Task: estimate the DFT (PBE) result for the (10-10) surface of AuCuSn2 (space group P-3m1) (7.3 Å film) (remark: doubtful).
Answer: electronic density of states near the Fermi level (within about 0.2 eV) 0.544 states/eV per atom

Task: estimate the DFT (PBE) result for the (101) surface of phi-AgIn2 (space group I4/mcm) (13.4 Å film).
Answer: E_surf 0.45 J m⁻²

Task: estimate the PW91 result for rhombohedral K4ZnPAs (space group R3m) (remark: doubtful: it includes the strain energy of another functional's geometry).
Answer: ΔH_f -0.49 eV/atom

Task: estimate the hybrid DFT (HSE06) result for a sheet of rhombohedral ordered In0.5Ga0.5Se (space group R3m) (2 layers).
Answer: calculated minimum direct energy gap 1.894 eV

Task: estimate the DFT (PBE) result for the (001) surface of osbornite (titanium mononitride) (4.2 Å film).
Answer: electron work function 2.64 eV
As measured, TiN (Fm-3m) has a work function of 4.7 eV.

Task: estimate the DFT (PBE) result for the (001) surface of rock-salt rubidium fluoride (space group Fm-3m) (17.2 Å film).
Answer: E_vac − E_VBM 5.67 eV

Q: What does RPBE give for a substitutional Zr impurity at the La site (Zr(La)) in tetragonal lanthanum copper oxyselenide (space group P4/nmm) (1 in 8) (remark: doubtful: it includes the strain energy of another functional's geometry)?
A: The substitutional energy is 2.41 eV.

Q: What does MACE-MPA-0 (machine-learned potential) give for rhombohedral dicalcium nitride (space group R-3m)?
A: The ΔH_f is -0.79 eV/atom.

Q: What does PBE+D3(BJ) give for a sheet of orthorhombic RuFeCTe (space group Pmn2_1) (1 layer)?
A: The ⟨d_NN⟩ is 2.177 Å, the height difference Δz between the highest and lowest atoms is 5.818 Å, the a is 2.951 Å and the unit-cell parameter b is 5.221 Å.

Task: estimate the DFT (PBE) result for a (110) film of cadmium selenide (about 8 Å thick, with S for the outermost Se).
Answer: calculated E_gap 0.37 eV

Q: What does rev-vdW-DF2 give for a neutral Cs vacancy in CsH2PO4 (space group P21/m) (32-atom cell)?
A: The net μ_spin per cell is 1 μB.

Q: What does DFT (PBEsol) give for the (11-20) surface of anti-CdI2-type dititanium oxide (space group P-3m1) (7.4 Å film)?
A: The electronic density of states near the Fermi level (within about 0.2 eV) is 0.867 states/eV per atom.